Simulation summary

one H atom on free-standing graphene with a Stone-Wales defect, at the transition state for passing through by rev-vdW-DF2 on r2SCAN+rVV10 geometries (remark: bonds of the sheet break open) -> net spin moment 1 μB
V_Ga close to the coherent Al0.5Ga0.5N/GaN(0001) heterointerface, Al0.5Ga0.5N strained to GaN, 3.5 Å into Al0.5Ga0.5N from interface 2, N-face GaN (000-1) / Al0.5Ga0.5N, 4-fold N coordination by DFT-HSE06 (remark: one site in one model; a broken-symmetry spin state) -> net spin moment (charge state +1) 0.00 μB, shortest distance across the vacancy, N-N (charge state +1) 3.56 Å, largest Hirshfeld spin of one atom, on N (charge state +1) 0.74 μB
interstitial H near the interface of HfO2 on In-terminated InAs(001), 6.2 Å into the InAs from interface 1, the upper cation-terminated (001) face of InAs against HfO2, bonded to 1 As at charge +1, bonded to 1 In at charge -1 by DFT-HSE06 (remark: one site in one model) -> net spin moment (charge state +1) 0.00 μB, length of the H atom's shortest bond, to As (charge state +1) 1.536 Å, intrinsic atomic orbital (IAO) charge of the H atom (charge state +1) -0.04 e
interstitial H near the interface of Si3N4 on GaN(1-100), 2.2 Å into the GaN from interface 2, bonded to 1 N at charge +1, bonded to 3 Ga at charge -1 by DFT-HSE06 (remark: one site in one model) -> net spin moment (charge state -1) 0.00 μB, length of the H atom's shortest bond, to Ga (charge state -1) 1.773 Å, intrinsic atomic orbital (IAO) charge of the H atom (charge state -1) -0.24 e